DFT results

We ran DFT-r2SCAN on perovskite-type rubidium niobate in Amm2, orthorhombic and found that its density is 5.45 g/cm3, its energy relative to competing phases is 28 meV per atom and its crystal binding energy relative to isolated atoms is 5.84 eV atom⁻¹.